crystal; system; theory; remark; Bader charge of Ru (ground state) [e]; Bader charge of Ru (with the core hole, counting its charge) [e]
(2×2)-O_hcp/Ru(0001) at θ_O = 0.25; "surface Ru atom (bonded to O and 9 Ru, and to C and Ru of the adsorbate; 1.1 Å below the adsorbate-free surface's top heavy atom; one of 2 alike) beside reacted RuCpEt(CO)2 (split into C7H5O2Ru (on Ru) and C2H5 (on Ru)), adsorbed at a surface density of 0.99 × 10¹⁴ per cm²"; r2SCAN on r2SCAN+rVV10 geometries; other products may be lower; 0.27; -0.06